Calculated properties

Within HLE17, a (0001) slab of Mg2CuAl (≈13-Å-thick layer with the outermost Mg substituted by Ca, indices in the ordered crystal's lattice basis) is found to have a computed band gap of 0.00 eV.
Mg2SeBr2 [C2/m] was studied in rVV10, where its computed band gap equals 2.80 eV.
rutile hafnium oxide was studied in HSE06@PBE, where its computed band gap equals 5.82 eV. In experiments on HfO2 (phase not stated), the band gap is 5.5 eV.
the ordered LaNiGe0.5Si0.5 (11-20) surface [P-6m2] (8.1 Å thick layer) was studied in HISS, where its computed band gap equals 0.00 eV.